DFT results

## cubic O3Y2, Cu replacing Y, charge 0, spin 1, on the Y site with 6 O at a mean 2.28 Å, about S6 symmetry, nucleus: Cu with 6 O at 2.13 Å, part of the defect and with the most spin
DFT-HSE06 results
remark: not checked against measurements
copper-63 quadrupolar coupling constant: 7.69 MHz
quadrupole asymmetry parameter: 0.00

## alpha-Al2O3 (R-3c), La on Al's site next to interstitial Cu, charge +3, spin 1, about C1 symmetry, nucleus: Cu with 6 O at 1.87 to 1.93 Å and 1 Al at 2.27 Å, part of the defect and with the most spin
DFT-HSE06 results
remark: not checked against measurements
copper-63 quadrupolar coupling constant: 13.3 MHz
quadrupole asymmetry parameter: 0.14